Calculations on the gas-phase reaction AlMe3(AsH3) → AlMe3 + AsH3 with PBE0-D3(BJ) yield a r(Al-As), leaving ligand, reactant geometry of 2.713 Å, a cumulative Wiberg-Mayer bond order of the leaving ligand to the remaining fragment of 0.43, a relaxed force constant of the cleaved bond, before cleavage of 33 N/m, a q_Bader(leaving ligand) in the reactant of 0.03 e and an unrelaxed electronic dissociation energy of 53 kJ mol⁻¹.